* YCoP2 [I-4m2]: PBEsol DOS within ~0.2 eV of EF 0.694 states/eV per atom, average Fermi velocity 3.285 10⁵ m/s, Voigt–Reuss–Hill shear modulus 83.37 GPa, Young's modulus E in the Hill approximation 208.7 GPa, C11 240.8 GPa, C12 87.96 GPa
* Ga3NAs2 [P3m1, #156], at p = 6 GPa: MS-PBEl DOS within ~0.2 eV of EF 0.086 states/eV per atom
* Pd3Ag [Cmmm, #65]: r²SCAN DOS within ~0.2 eV of EF 1.060 states/eV per atom, average Fermi velocity 3.475 10⁵ m/s, unscreened plasma energy averaged over polarisation directions 6.242 eV, ρ0λ averaged over transport directions 6.817 10⁻¹⁶ Ω m²
* ZrCuGa2 [P4/mmm], at 1.5 GPa: HISS DOS within ~0.2 eV of EF 0.234 states/eV per atom, average Fermi velocity 8.679 10⁵ m/s
* YPd [Cmcm, #63], under uniaxial strain of -1.2% in the [010] direction: WC DOS within ~0.2 eV of EF 0.671 states/eV per atom, average Fermi velocity 4.765 10⁵ m/s
* KSr3Zn2 [P4mm]: LDA DOS within ~0.2 eV of EF 0.800 states/eV per atom
* CaZr2Ag2 [I4/mmm, #139], fixed CaZr2Pt2 cell: r²SCAN DOS within ~0.2 eV of EF 1.328 states/eV per atom, unscreened plasma energy averaged over polarisation directions 3.774 eV, Drude ħω_p (ab-plane component) 3.695 eV, intraband plasma energy for polarisation parallel to the c axis 3.927 eV, ρ0λ averaged over transport directions 11.30 10⁻¹⁶ Ω m², ab-plane ρ × λ 11.83 10⁻¹⁶ Ω m²
* SrAgO2 [P4/mmm]: optPBE-vdW DOS within ~0.2 eV of EF 0.167 states/eV per atom, average Fermi velocity 7.792 10⁵ m/s, Voigt–Reuss–Hill shear modulus 47.55 GPa, Young's modulus E in the Hill approximation 122.2 GPa, C11 242.6 GPa, C12 100.6 GPa
* HfSnSe2Te2 [C2/m, #12], (100) biaxial strain, ε = -1%: rVV10 DOS within ~0.2 eV of EF 0.470 states/eV per atom, ΔE vs. the undeformed cell 1.304 meV per atom, mean in-plane stress (negative in compression) -0.650 GPa
* Ta2ZnC [R-3m, #166]: HSE06 DOS within ~0.2 eV of EF 0.188 states/eV per atom, average Fermi velocity 4.787 10⁵ m/s
* Hf2NbSe2Te4 [P3m1, #156], +1.5% [11-20] uniaxial strain, lateral dimensions fixed: HSE06+D3(BJ) DOS within ~0.2 eV of EF 0.329 states/eV per atom, ΔE vs. the undeformed cell 1.697 meV per atom, longitudinal stress in uniaxial tension (+) or compression (−) 1.458 GPa
* Y2PtAg [Fm-3m, #225]: LAK DOS within ~0.2 eV of EF 0.620 states/eV per atom, average Fermi velocity 5.684 10⁵ m/s
* W2Mo4RuIr [Pmmm, #47]: vdW-DF2 DOS within ~0.2 eV of EF 1.148 states/eV per atom
* Cs2NaZnF6 [Fm-3m, #225], at p = 4 GPa: MS2 (remark: doubtful: the average over energy may be far from the value at the Fermi level itself, and can even change the other way) DOS within ~0.2 eV of EF 0.872 states/eV per atom
* Ta2VMo3 [P4/mmm, #123]: LDA+SOC DOS within ~0.2 eV of EF 0.668 states/eV per atom
* PtCu2Al [P2/m, #10]: rev-vdW-DF2 DOS within ~0.2 eV of EF 0.336 states/eV per atom, average Fermi velocity 6.545 10⁵ m/s
* Sc3Ni2Zn [P4/mmm], +1.2% biaxial strain in the (100) plane: HSE06 DOS within ~0.2 eV of EF 0.522 states/eV per atom, ΔE vs. the undeformed cell 1.778 meV per atom, mean in-plane stress (negative in compression) 1.265 GPa
* Pd3Cu [Pmmm, #47]: HSE06 DOS within ~0.2 eV of EF 0.753 states/eV per atom, average Fermi velocity 3.985 10⁵ m/s
* Ba2PdLi [R3m, #160], fixed Ba2NiLi cell: rVV10+SOC DOS within ~0.2 eV of EF 0.977 states/eV per atom
* HfZr2Ru3 [P4/mmm]: optB88-vdW DOS within ~0.2 eV of EF 0.309 states/eV per atom
* SrCuNiZn2 [Cmcm, #63], fixed SrNiAuZn2 cell: r²SCAN DOS within ~0.2 eV of EF 0.524 states/eV per atom
* Ca2NiP [Amm2, #38]: mBEEF DOS within ~0.2 eV of EF 0.693 states/eV per atom, average Fermi velocity 2.448 10⁵ m/s
* CsZn4BiAs2 [P4/mmm]: LDA DOS within ~0.2 eV of EF 0.161 states/eV per atom
* Zr4V2C3 [P31m, #157], fixed Nb4V2C3 cell: PBEsol DOS within ~0.2 eV of EF 0.712 states/eV per atom